Calculated properties

At the HSE06 level, a neutral Si monovacancy (V_Si) in C2Hf4Si (P21/m, No. 11) (relative to the pure elements, supercell of 28 atoms) (remark: doubtful: it includes the strain energy of another functional's geometry) shows a formation energy E_f of 2.77 eV.

According to optB88-vdW, a neutral Te monovacancy (V_Te) in HfSe4Te (C2/m, No. 12) (relative to the pure elements, supercell of 36 atoms) (remark: doubtful: the cell, or its vacuum, may be too small for this result) has a formation energy E_f of 1.19 eV.

According to SevenNet-0+D3(BJ) (machine-learned potential), a neutral N monovacancy (V_N) (site 4 of 4) in Ge3N4O2Si (P1, No. 1) (relative to the pure elements, supercell of 30 atoms) has a formation energy E_f of 2.99 eV.

According to mBEEF, neutral antisite Sc on the Y sublattice (Sc_Y) (site 3 of 3) in N8Sc5Y3 (P2/m, No. 10) (relative to the pure elements, supercell of 32 atoms) (remark: doubtful: it includes the strain energy of another functional's geometry) has a formation energy E_f of -0.46 eV.

At the SevenNet-0 (machine-learned potential) level, a neutral H interstitial in Cu5AlP (P4/mmm) (28-atom cell, from the pure elements) (remark: doubtful: it relaxed to a cell whose proportions differ from the given one's by over 8%) shows a formation energy E_f of 0.54 eV.

According to PBEsol, a neutral He interstitial (He_i) in CoO6PbRu (P312, No. 149) (relative to the pure elements, supercell of 27 atoms) has a formation energy E_f of 0.80 eV.

At the PET-OMAD-S (machine-learned potential) level, neutral antisite Se on the Sn sublattice (Se_Sn) (next to 4 Se) in S2Se2SnZr (P-4, No. 81) (relative to the pure elements, supercell of 24 atoms) shows a formation energy E_f of 2.19 eV.

At the TM level, a neutral Co monovacancy (V_Co) in Co4NbZr (F-43m, No. 216) (relative to the pure elements, supercell of 24 atoms) (remark: doubtful: it includes the strain energy of another functional's geometry) shows a formation energy E_f of 2.62 eV.